Computed values

HISS run on S on As's site with added H near the interface of Al2O3 on As-terminated In0.5Ga0.5As(001), interface 1 (Al2O3 on the upper As-terminated In0.5Ga0.5As(001) face), 4.0 Å into the In0.5Ga0.5As (remark: one site in one model; its depth differs with its charge; the same calculation in HSE06 missed its lab check) finished: thermodynamic charge-state transition energy (+2/0) from the valence band top of In0.5Ga0.5As = 0.25 eV